Computed values

Formula & Case & Theory & Remark & Result \\
\hline
clean GaN(10$\bar{1}$0) & surface Ga atom (bonded to 3 N, and to O of the adsorbate; level with the adsorbate-free surface's top heavy atom) beside intact adsorbed O3, coverage 1.01 per nm² & r2SCAN on r2SCAN+rVV10 geometries & at best metastable, as a reacted form is lower & Bader charge of Ga (ground state) 1.68 e; Bader charge of Ga (with the core hole, counting its charge) 2.00 e \\
a single Fe adatom at an A step (with a square microfacet) of Os(0001) & - & transition-state theory on RPBE with r2SCAN+rVV10's prefactor & the same calculation in r2SCAN+rVV10 missed its lab check on barriers & rate per path of descending the step by a hop (25 °C) 26000 s⁻¹; rate per path of descending the step by a hop (100 °C) 1.1e+06 s⁻¹; rate per path of descending the step by a hop (250 °C) 7.9e+07 s⁻¹; rate per path of descending the step by a hop (400 °C) 8.4e+08 s⁻¹ \\